DFT results

InGa2AlO6 (indium gallium aluminum oxide) in No. 146 by DFT (LDA) → me* 0.27 m0
TiGe2O6 in C2 by hybrid DFT (HSE06) → calculated direct band gap 6.088 eV
Ga4TeSeS2 in P3m1, Br substituting for Se, 1 in 4 by PET-OMat-S (machine-learned potential) (remark: doubtful: it includes the strain energy of another functional's geometry) → energy of substitution 0.64 eV
spinel-type Fe2AlO4 by PBE+U → magnetization M 1.29 μB/atom
ZrTiSi2 (zirconium titanium silicide) in No. 31, substitutional vanadium on the Ti site, 1-in-8 replacement by PET-OMat-S (machine-learned potential) → energy of substitution 0.92 eV
GaInS3 (gallium indium sulfide) in No. 148 by DFT-PBEsol → B0 86 GPa
MgZnO2 (magnesium zinc oxide) in No. 12, neutral Mg antisite on the Zn site (MgZn), pure-element reservoirs, 32-atom supercell by DFT-PBE → ΔEf -2.88 eV
Sc5GaN6 in C2/m by DFT (r2SCAN) (remark: doubtful: it includes the strain energy of another functional's geometry) → ΔEf -1.84 eV atom⁻¹
WSe2 (tungsten selenide) in No. 194, neutral interstitial W (W_i), -3% biaxial (0001) strain, 24-atom supercell, Se-rich conditions by DFT (r2SCAN) (remark: doubtful: it includes the strain energy of another functional's geometry) → ΔEf 6.87 eV
TiIrO4 (titanium iridium oxide) in No. 65, neutral Ir antisite on the Ti site (IrTi), 24 atoms per supercell by DFT-PBEsol → average outward breathing displacement of the defect's nearest neighbours 0.028 Å, largest host-atom relaxation distance 0.047 Å
Pt2Se3Te in No. 156, 2D slab, 3-layer by DFT (LDA) (remark: doubtful) → workfunction 5.08 eV
W4Ge3Si5 in No. 38, neutral Si antisite on the W site (SiW) (next to 2 Ge and 8 Si), 24 atoms per supercell by r2SCAN+SOC → electronic density of states near the Fermi level (within about 0.4 eV) 0.245 states/eV per atom
Si3CGe2 in No. 8 by DFT-PBE → electronic density of states near the Fermi level (within about 0.4 eV) 0.094 states/eV per atom
SnGeSb4Te8 in No. 8 by MACE-MPA-0+D3(BJ) (machine-learned potential) → minimum optical phonon frequency ω_min at the Γ point (imaginary modes negative) 40.27 1/cm
(001) tetragonal BaO2 surface, 13.5 Å slab by optB86b-vdW → ionization potential 4.58 eV
TiNiGeV in Pmn21, (100) surface, 4.2 Å film by optB88-vdW → surface energy γ 1.82 J m⁻²